At the DFT (PBEsol) level, NbFeB [P-62m, No. 189] (remark: the magnetic order is undecided) shows a maximum local moment m_max of 0.74 μ_B, a spontaneous magnetization of 0.02 T, an unsigned degree of spin polarisation at E_F of 6 % and an energy advantage of parallel spin alignment over the best alternative arrangement of -1 meV per magnetic atom. At the r2SCAN meta-GGA level, Ba2PtGa [Amm2, No. 38] shows a total magnetic moment per atom of 0.00 μ_B/atom.